Calculated properties

When an O atom (neighbours Ga at 1.85 Å (which has 4 O), Ga at 1.87 Å (3 O), Zn at 2.03 Å (4 O); 2.32 Å from the defect) at an O vacancy holding one H (charge -1; as H on metal; the missing O was bonded to 1 In, 1 Ga and 2 Zn; nearest metals Zn at 1.9 Å, Zn at 2.1 Å, In at 2.7 Å, Ga at 2.7 Å and Zn at 3.1 Å) in non-crystalline InGaZnO4 is calculated with LAK ΔSCF on r2SCAN geometries (remark: not checked against measurements; a learned potential made the glass; metals trap two of the electrons, and in HSE06 such forms are almost never as stable as charge +1; without the cell's charged background, about 0.2 eV higher per unit of positive charge), the core-level O 1s binding-energy shift (relative to its element's mean in the defect-free film) is -0.23 eV.
We ran rev-vdW-DF2 on NEtMe2 adsorbed on bare Cu(111) (undissociated, 1.14 molecules/nm²) (remark: the same calculation in r2SCAN+rVV10 missed its lab check) and found that its adsorption energy (negative if bound) is -0.80 eV.
We ran a collision-limit estimate on PBE0-D3(BJ) on the gas-phase reaction Pb(NMe2)2 → Pb(NMe2) + NMe2 (remark: not checked against measurements) and found that its log10 of an upper bound on the high-pressure rate constant in s⁻¹ (200 °C) is -0.8, its log10 of an upper bound on the high-pressure rate constant in s⁻¹ (300 °C) is 2.7 and its log10 of an upper bound on the high-pressure rate constant in s⁻¹ (400 °C) is 5.1.
We ran rev-vdW-DF2//r2SCAN+rVV10 on adsorbed NH3 on a hydroxylated monoclinic HfO2(-111) slab with 2.3 terminal OH, 2.3 bridging OH and 2.3 H2O per square nanometre (undissociated, 0.76 molecules/nm²) (remark: not checked against measurements) and found that its adsorption energy (negative if bound) is -1.05 eV.
When the reaction Mo(CO)6 → Mo(CO)5* + CO on Si0.5Ge0.5(100)-(2×1), with one H on each dimer atom (1.22 nm² cell, gas at 10 Pa) is calculated with transition-state theory on rev-vdW-DF2//r2SCAN+rVV10 (remark: not checked against measurements; one random arrangement of the alloy), the Arrhenius activation energy of desorption of the gaseous product (250 °C) is 0.10 eV and the log10 of the rate constant of desorption of the gaseous product in s⁻¹ (250 °C) is 12.9.
When the aqueous reaction HF + [BF3(OH)]⁻ → [BF4]⁻ + H2O (1 M undissociated species in pure water, implicit solvent only) is calculated with r2SCAN-D4/SMD//B3LYP-D4 (remark: ωB97M-V favors borates' fluorination far too much, to judge by measurements; the continuum hydrates HF too weakly), the Gibbs energy of reaction at 25 °C is -52.0 kJ/mol.
When an O atom (bonded to 1 In and 2 Ga; 2.79 Å from the defect) at an O vacancy holding one H (charge +1; as H on metal; the missing O was bonded to 2 In, 1 Ga and 1 Zn; nearest metals In at 2.0 Å, In at 2.2 Å, Ga at 2.3 Å, Zn at 2.9 Å and Ga at 3.3 Å) in non-crystalline In–Ga–Zn oxide with [In]:[Ga]:[Zn] = 3:1:2 is calculated with HSE06 on r2SCAN geometries (remark: such values missed their lab check; a learned potential made the glass), the quadrupole coupling C_Q of ¹⁷O is 5.49 MHz.
When gaseous SbBr2(NH2) (name: amidodibromoantimony) is calculated with binary-encounter-Bethe (BEB) theory on Hartree-Fock orbitals with an ωB97M-V threshold (remark: not checked against measurements), the total electron-impact ionization cross section at 70 eV is 14.3 Å², the total electron-impact ionization cross section at 100 eV is 13.5 Å², the total electron-impact ionization cross section at 200 eV is 10.1 Å², the total electron-impact ionization cross section at 500 eV is 5.71 Å² and the total electron-impact ionization cross section at 1000 eV is 3.40 Å².
We ran ωB97M-V//ωB97X-D3(BJ) on the insertion RhCl(PF3)2(g) + SiH2(g) → Rh(SiH2Cl)(PF3)2(g) (remark: this method missed its lab check on activation energies) and found that its activation enthalpy at 298 K (from separated reactants, singlet path) is -200.2 kJ/mol.
We ran r2SCAN+rVV10 on antipolar orthorhombic (Pbca) ZrO2 co-doped with 12.5 cat.% Sc and 12.5 cat.% Nb (0 GPa, Zr24Sc4Nb4O64 quasirandom supercell, single configuration) (remark: not checked against measurements) and found that its energy relative to the polar Pca21 phase is -13.0 meV per formula unit.
When dissociative electron attachment to gas-phase AlCl(SH) producing AlCl⁻ and SH is calculated with r2SCAN-D4//ωB97X-D3(BJ) (remark: not checked against measurements), the thermochemical threshold energy at 0 K is 1.98 eV.
We ran r2SCAN on r2SCAN+rVV10 geometries on one CO2 molecule in glassy Si4O5N2 (lowest-energy interstitial site of one cell, centre 2.55 Å from the nearest pristine host atom, shortest contact with the host C···O 2.62 Å) (remark: not checked against measurements; a learned potential made the glass; for the intact gas, which may also react with the glass) and found that its solution energy (from the free gas, negative if bound) is 0.02 eV.